Calculated properties

## HfZrBi in Pnma, (001) surface, 14.2 Å film
DFT (r2SCAN) results
surface energy: 1.4 J/m2

## TiMnSb (100) surface in P4/nmm, 8.1 Å thick film
DFT (PBEsol) results
surface energy: 1.7 J/m2

## Si2C (110) surface in P2/m, 7.7 Å thick film
BLYP results
remark: doubtful: it includes the strain energy of another functional's geometry
surface energy: 1.4 J/m2

## Hf2AlSi2 (100) surface in Immm, 7.7 Å thick film
hybrid DFT (HSE06) results
remark: doubtful: it includes the strain energy of another functional's geometry
surface energy: 1.9 J/m2

## HfVO4 in P21/c, (001) surface, 14.6 Å film
SevenNet-0 (machine-learned potential) results
surface energy: 0.9 J/m2

## Co3Ga2Al2 (10-11) surface in R-3m, 10.2 Å thick film
BEEF-vdW results
remark: doubtful: it includes the strain energy of another functional's geometry
surface energy: 1.9 J/m2

## Nb2MnSi2 (100) surface in P4/mbm, 9.5 Å thick film
DFT (PBEsol) results
remark: not the ground state
surface energy: 2.9 J/m2

## Ta5Nb2Co6 (10-11) surface in R-3m, 12.6 Å thick film
hybrid DFT (HSE06) results
remark: doubtful: it includes the strain energy of another functional's geometry
surface energy: 3.2 J/m2